Simulation summary

Crystal	Space group	System	Theory	Result	experiment
rutile SnO2	P42/mnm	Bi substituting for Sn, under +3% of biaxial strain in the (001) plane, 1 in 8	DFT-LDA	lattice constant a 4.872 Å; mean distance from the doped site to its 6 nearest neighbours 2.177 Å; change in volume per atom 1.833 %	-
tungsten molybdenum sulfide (W₃MoS₈)	P-6m2	Ta(W) (site 1 of 2), 11.1% Ta-doped	r2SCAN+D3(BJ)	lattice constant a 3.184 Å; lattice constant c 24.61 Å; mean distance from the doped site to its 6 nearest neighbours 2.436 Å; change in volume per atom 0.390 %	-
CaMoS₂Cl	I-4m2	-	DFT-LDA	lattice constant a 3.822 Å; lattice constant c 15.58 Å; density 3.437 g/cm³; mean distance to the nearest neighbour 2.435 Å; shortest distance between two atoms 2.261 Å	-
hafnium indium nitride (Hf₃InN₄)	Pm-3m	-	DFT (PBE)	lattice constant a 4.607 Å	-
Sb₂S₃	-	two-dimensional (2D) nanosheet	DFT (PBE)	lattice constant a 3.859 Å; lattice constant b 11.03 Å; height between the outermost atoms 4.990 Å	-
zinc-blende GeC	F-43m	Ga(Ge), sublattice concentration 1/16	r2SCAN meta-GGA	lattice constant a 4.575 Å; change in volume per atom 0.287 %	-
Fe-Co-Ni compound FeCoNi	P3m1	Zn(Fe), sublattice concentration 1/9	DFT (PBEsol)	lattice constant a 2.467 Å; lattice constant c 6.094 Å; mean distance from the doped site to its 12 nearest neighbours 2.493 Å; change in volume per atom 0.441 %	-
Zintl phase NaTl	-	-	DFT (PBEsol)	lattice constant a 7.479 Å; density 7.219 g/cm³; mean distance to the nearest neighbour 3.239 Å; shortest distance between two atoms 3.239 Å	a = 7.448 Å (B32)
W₃MoSSe₇	P3m1	Sb(Se) (site 7 of 7), sublattice concentration 1/28	PBE+D3(BJ)	lattice constant a 3.264 Å; lattice constant c 25.51 Å; mean distance from the doped site to its 3 nearest neighbours 2.760 Å; change in volume per atom 0.495 %	-
rhombohedral Sb	-	-	r2SCAN meta-GGA	lattice constant a 4.344 Å; lattice constant c 11.55 Å	a = 4.3, c = 11.252 Å (A7, alpha-arsenic type)
Ni3Sn2Sb2	C2/m	Si substituting for Sb, under -1% of biaxial strain in the (001) plane (on the ordered crystal's own axes), 25% Si	DFT (PBE)	lattice constant a 12.22 Å; lattice constant b 4.054 Å; lattice constant c 5.191 Å; mean distance from the doped site to its 5 nearest neighbours 2.456 Å; change in volume per atom -2.749 %	-
ZrTiS₃Se	P3m1	P(Se), sublattice concentration 1/4	r2SCAN+D3(BJ)	lattice constant a 3.577 Å; lattice constant c 11.50 Å; mean distance from the doped site to its 3 nearest neighbours 2.460 Å; change in volume per atom -1.870 %	-